Computed values

Formula, Space group, Case, Functional, Remark, Result
wurtzite GaN, -, "Re at the Ga position, charge +4, atom: Ga with 4 N at 1.90 to 2.14 Å, 3.3 Å from the defect", HSE06 ΔSCF on r2SCAN geometries, "such values missed their lab check, which had only other elements", change in gallium 2p binding energy from its perfect-crystal value 1.85 eV
"silicon (100)-(2×1) surface whose dimers each carry one NH2 and one H, with NH2 always on the same side of the row", -, "etch step (*Si)2(*SiH)Si(NH2) + HCl(g) → (*Si)2(*SiH)SiCl + NH3(g) (HCl replacing NH2), 1.18 nm² cell", HSE06-D3(BJ)//r2SCAN+rVV10 with a CCSD(T) cluster correction, r2SCAN+rVV10 missed its lab check on barriers; a higher saddle may lie on the way; the saddle covers only a later part of the step; the saddle covers only part of the step, transition-state energy relative to the adsorbed products 0.53 eV
"rearranged form of fluorinated α-Al2O3(1-102), with terminal F and bridging F, after adsorbing 6.6 HF per nm²", -, "removal of one surface atom as H2O(g), 1.22 nm² cell", HSE06//r2SCAN+rVV10, "not checked against measurements; a rebuilt layer, which a real surface needn't reach; an upper bound", "removal energy of the most easily removed site found, with surface species providing any ligands 1.81 eV"
"initially bare anatase TiO2(001), after replacing 3.1 O per nm² by 2 Cl each", -, 1.28 nm² cell, r2SCAN+rVV10, "a rebuilt layer, which a real surface needn't reach; the starting surface has a lower form", "⟨q_Bader⟩ before modification, lifted surface Ti bonded to 2 added Cl 2.29 e; mean Bader charge of lifted surface Ti bonded to 2 Cl from the added atoms, after modification 2.18 e; Ti–O bond length before modification, averaged over the intact back bonds of raised surface Ti bonded to 2 added Cl 1.936 Å; d_avg of uncleaved titanium–oxygen back bonds once the surface is modified (lifted surface Ti carrying 2 added Cl) 1.840 Å"
a-InGaZnO (In:Ga:Zn = 1:4:1), -, "O atom (bonded to 2 Ga and 1 Zn; 2.69 Å from the defect) at an O vacancy (charge 0; the missing O was bonded to 3 Ga; nearest metals Ga at 1.5 Å, Ga at 1.6 Å, Ga at 2.6 Å, Ga at 3.5 Å and Zn at 3.5 Å)", HSE06 on r2SCAN geometries, "such values missed their lab check; a learned potential made the glass; the sign means little, as η is near 1", ¹⁷O quadrupole coupling C_Q (eQV_zz/h) 4.37 MHz
AlF3/α-AlF3(01-12) with one AlF3 unit added, -, "ligand transfer F* + SiI(CH3)3 → I* + SiF(CH3)3, which hands I to the added Al atom (originally bonded to 5 F), 1.92 nm² cell", rev-vdW-DF2//r2SCAN+rVV10, r2SCAN+rVV10 missed its lab check on barriers; a higher saddle may lie on the way; a lower path may exist; the barrier may be largely the molecule's release from another site; the product has a lower form, overall activation barrier including product desorption (maximum energy increase from any state to a subsequent one) 1.69 eV
glassy Ga2O3, -, "Ga atom (bonded to 5 O; 2.42 Å from the defect) at an O vacancy (charge +2; the missing O was bonded to 3 Ga; nearest metals Ga at 1.8 Å, Ga at 2.1 Å, Ga at 2.4 Å, Ga at 2.8 Å and Ga at 3.3 Å)", HSE06 on r2SCAN geometries, such values missed their lab check; a learned potential made the glass; the structure isn't a minimum in HSE06; includes a lasting rearrangement of the glass, quadrupole interaction constant C_Q of the ⁷¹Ga nucleus 20.0 MHz
bixbyite In2O3, Ia-3, "Ag on In's site, on the In site with 6 O neighbours at a mean 2.19 Å, net spin 0 μB at charge 0 and 1 μB at charge -1", r2SCAN, such energies were too low in their lab check, vertical absorption energy for exciting an electron from the defect at charge -1 to the conduction band 0.98 eV
amorphous In-Ga-Zn oxide (In:Ga:Zn = 4:1:1), -, "O atom (bonded to 4 In; 3.10 Å from the defect) at an O vacancy holding one H (charge -1; as H on metal; the missing O was bonded to 4 In; nearest metals In at 1.9 Å, In at 1.9 Å, In at 2.2 Å, In at 2.7 Å and In at 3.9 Å)", HSE06 on r2SCAN geometries, "such values missed their lab check; a learned potential made the glass; it may ionize in a larger cell; metals trap two of the electrons, and in HSE06 such forms are almost never as stable as charge +1", ¹⁷O quadrupole coupling C_Q (eQV_zz/h) -3.58 MHz
interstitial O in amorphous In-Ga oxide (In:Ga = 3:1), -, "at a site where it rests at charge 0 as a peroxide ion, with O bonded to Ga at 2.04 Å, In at 2.14 Å, and O bonded to In at 2.16 Å, In at 2.32 Å, In at 2.40 Å, Fermi level at the conduction band minimum, against ½O2", r2SCAN, "a learned potential made the glass; not checked against measurements, and a related check on crystals missed; one site in one model; includes a lasting rearrangement of the glass", energy required to form the defect in charge state -2 -0.09 eV
amorphous indium gallium oxide with an atomic In:Ga ratio of 1:5, -, "O atom (bonded to 3 Ga; 3.26 Å from the defect) at an O vacancy (charge +2; the missing O was bonded to 3 Ga; nearest metals Ga at 1.8 Å, Ga at 2.0 Å, Ga at 2.3 Å, Ga at 2.5 Å and Ga at 3.2 Å)", LAK on r2SCAN geometries, such values missed their lab check; a learned potential made the glass; includes a lasting rearrangement of the glass, ¹⁷O quadrupole coupling C_Q (eQV_zz/h) 6.05 MHz
bare β-Si3N4(0001), -, "surface N atom (bonded to 3 Si; 0.4 Å below the adsorbate-free surface's top heavy atom; N-Si 1.68 to 1.78 Å) beside reacted SF6 (split into F2S (on N) and 4 × F (on Si)), coverage 0.67 per nm²", r2SCAN ΔSCF on r2SCAN+rVV10 geometries, "its lab check passed, but had no case like this; the surface is metastable, as it has a lower form; other products may be lower", "N 1s binding energy (referenced to the vacuum level of the adsorbate-free surface, calibrated to one measured line) 403.15 eV; ΔBE(N 1s) vs. the substrate peak 0.51 eV; initial-state term of ΔEB(N 1s) relative to the substrate line 0.53 eV; final-state relaxation term in BE(N 1s) − BE(substrate N 1s) -0.02 eV"
bare Mo(110), -, "band of the C-H stretch of CH bonded to two C and Co (the higher in wavenumber of 2 such; 3 modes per cell) at the reacting site after the step CoCp(CO)2 → Co(C5H5)(CO)* + CO*, 1.1 nm² cell", r2SCAN+rVV10, such values missed their lab check in r2SCAN+rVV10; the product may have lower forms, lower end of the band's harmonic frequency range 3216 cm^-1; position of the band's highest-lying mode in the harmonic approximation 3235 cm^-1
monoclinic ZrO2, P21/c, "Ga on Zr's site next to interstitial F, charge -1, spin 1/2, about C1 symmetry, nucleus: Zr with 8 O at 2.05 to 2.36 Å, 2.22 Å from the atom with the most spin", HSE06, this charge is never the stable one; the isotropic part lacks core polarization, ⁹¹Zr dipolar hyperfine term T (A∥ = a_iso + 2T) 0.41 MHz
α-cristobalite SiO2(101) with a single-silanol surface concentration of 4.9 × 10¹⁴ cm⁻², -, "reaction O-Si(SiCl3)Cl2* + iPrOH → O-Si(SiCl3)Cl(OiPr)* + HCl (co-reactant's ligand exchange; following O-H* + Si2Cl6 → O-Si(SiCl3)Cl2* + HCl; the grafted Si is bonded to one O of the surface; SiCl3 = trichlorosilyl), 1.63 nm² cell", r2SCAN+rVV10, charges from the smooth valence density, Bader charge on the reacting Si atom in the transition state 2.37 e; Bader charge on the reacting Cl atom in the transition state -0.72 e
the gas-phase dissociative ionization e⁻ + SbH(tBu)2 → Sb(tBu)2⁺ + H + 2 e⁻, -, -, CCSD(T)//ωB97X-D3(BJ), not checked against measurements, thermochemical reaction threshold ΔE(0 K) 9.89 eV